DFT results

Within r²SCAN, interstitial H near the interface of amorphous Al2O3 on amorphous InGaZnO4 (4.7 Å into the amorphous InGaZnO4 from interface 1, bonded to 1 O at charge +1, bonded to 1 In + 1 Zn at charge -1, Fermi level at the VBM of amorphous InGaZnO4, against H2 molecules) (remark: one site in one model; includes a wider rearrangement of the stack; not converged with the cell's size; not checked against measurements) is found to have a formation energy (charge +1) of -2.60 eV.
Ce-doped HfO₂ in the polar Pca2₁ phase, 12.5% of cation sites, with the dopants aggregated on neighbouring sites (stress-free, Hf28Ce4O64 cell, uniform polarization reversal with oxygen crossing the cation planes, through Pbcm) was studied in HSE06 on r²SCAN+rVV10 geometries, where its theoretical band gap (at the transition state) equals 3.8 eV.
LaMgGa (P6̄2m) (r2SCAN structure) was studied in PBEsol, where its ballistic conductance per area (across the (0001) plane) equals 0.0956 ×10¹⁵ S/m², its ballistic conductance per area (across the (10-10) plane) equals 0.0660 ×10¹⁵ S/m², its ballistic conductance per area (across the (11-20) plane) equals 0.0657 ×10¹⁵ S/m² and its ballistic conductance per area (across the (10-11) plane) equals 0.0924 ×10¹⁵ S/m².
Within r²SCAN+rVV10, tetragonal Hf₀.₅Zr₀.₅O₂:Sc,Nb (P42/nmc, 12.5% Sc and 12.5% Nb relative to all cations) (stress-free, one quasi-random Hf12Zr12Sc4Nb4O64 cell) (remark: not checked against measurements) is found to have a shortest edge of the pseudocubic cell of 5.047 Å, a middle edge of the pseudocubic cell of 5.059 Å and a longest edge of the pseudocubic cell of 5.181 Å.
an O vacancy with added NH near the interface of amorphous Al2O3 on bixbyite In2O3(001) (0.1 Å into the amorphous Al2O3 from interface 1) was studied in HISS (remark: one site in one model; a nearby site is lower; a lower state of another sort isn't counted; a lower structure may be missing; not checked against measurements), where its binding energy (positive if bound) relative to a free NH radical (charge +2 before and after) equals 0.49 eV, its binding energy (positive if bound) relative to a free NH radical (Fermi level at the VBM of bixbyite In2O3) equals 0.49 eV and its binding energy (positive if bound) relative to a free NH radical (Fermi level at mid-gap of bixbyite In2O3) equals 1.41 eV.
Within scalar-relativistic PBE0, an isolated pair of neutral Co and Se atoms (lowest electronic state found, classical scattering by the repulsive part of the potential, by centre-of-mass energy) (remark: not checked against measurements) is found to have a momentum-transfer cross section (at 100 eV) of 3.62 Å², a momentum-transfer cross section (at 300 eV) of 2.31 Å², a momentum-transfer cross section (at 1000 eV) of 1.26 Å² and a momentum-transfer cross section (at 3000 eV) of 0.632 Å².
Within rev-vdW-DF2, O in place of one Si atom 4.5 Å below the Si-terminated CoSi2(111) surface (O relaxes off the site) (remark: this method missed its lab check on pure metals; the thin clean slab is slightly more stable with its upper planes slid; in this small cell a structure with slid planes lies lower; reference state: in this small cell a structure with slid planes lies lower) is found to have a segregation energy (from the like site 6.1 Å deep, negative if this site is favored) of -0.02 eV.
W on the La site (WLa) in hexagonal lanthanum sesquioxide (P3̄m1) was studied in DD-RSH-CAM (remark: spin-orbit coupling matters here, and is left out; less sure for a partly filled d or f shell; r2SCAN misplaces the host's 4f levels; the host's gap may be too wide), where its transition level above valence band (+3/+2) equals 3.94 eV, its transition level below conduction band (+3/+2) equals 2.35 eV, its transition level above valence band (+2/0) equals 4.36 eV, its transition level below conduction band (+2/0) equals 1.92 eV, its transition level above valence band (0/-1) equals 4.96 eV and its transition level below conduction band (0/-1) equals 1.32 eV.